Simulation summary

DFT-LDA run on Pd2Te4Se3 in P31m finished: net magnetization = 0.00 μB/atom
r²SCAN+D4 run on TeCl3F3 in R3 finished: density ρ = 2.89 g/cm^3, energy relative to competing phases = 19 meV/atom
PBEsol, Reuss's bound at 300 K run on Y2PSe in I4_1/amd finished: PBEsol Reuss bulk modulus KR at 300 K = 86 GPa
r²SCAN+rVV10 run on ZnC2O4 in P21/c finished: volume per atom = 10.0 Å3/atom
r2SCAN meta-GGA run on rutile TiO2 finished: net magnetization = 0.00 μB/atom
Boltzmann equation in PET-MAD (on a structure that the potential relaxed and DFT didn't) run on MgGeP2O8 in C2/m, temperature: 300 finished: cutoff MFP giving half of the total lattice thermal conductivity at 300 K by the BTE with a machine-learned force field = 25.3 nm
r²SCAN, for the best-conducting or the mean polarisation run on Ba2Mg17 in R-3m finished: first plasmon energy Ep (best-conducting or mean polarisation) = 9.99 eV
HSE06 hybrid DFT run on cubic double perovskite Ba2MgWO6 finished: computed bandgap = 4.42 eV
r²SCAN+rVV10 run on CaCuSi in P6_3/mmc finished: density ρ = 3.67 g/cm^3, energy relative to competing phases = 20 meV/atom, atomization energy per atom = 4.14 eV atom⁻¹, DOS at EF = 0.59 per eV per atom
r²SCAN+rVV10 run on HBTeO4 in P1 finished: formation energy = -1.62 eV atom⁻¹
optB86b-vdW run on Bi2InAlSe6 in R3m finished: energy relative to competing phases = 59 meV/atom, DOS at EF = 0.09 per eV per atom
r2SCAN meta-GGA run on HfTiNBr2 in P3m1 finished: density ρ = 7.10 g/cm^3, energy relative to competing phases = 114 meV/atom, atomization energy per atom = 5.22 eV atom⁻¹, DOS at EF = 0.34 per eV per atom
r2SCAN meta-GGA run on gamma-TiH in P42/mmc finished: density ρ = 4.10 g/cm^3, energy relative to competing phases = -9 meV/atom, atomization energy per atom = 3.92 eV atom⁻¹, DOS at EF = 0.43 per eV per atom
GGA-PBE run on SrAu2GeS4 in I222 finished: net magnetization = 0.00 μB/atom
r²SCAN+rVV10 run on Cu2TeSe in P4mm finished: density ρ = 6.75 g/cm^3, energy relative to competing phases = 18 meV/atom, atomization energy per atom = 3.48 eV atom⁻¹, DOS at EF = 0.62 per eV per atom
r²SCAN+rVV10 run on RbAuS in Cmcm, gap: HSE06, wavelength: 589, thickness: 500 finished: computed Kane parameter Ep for the transition across the lowest direct bandgap = 0.35 eV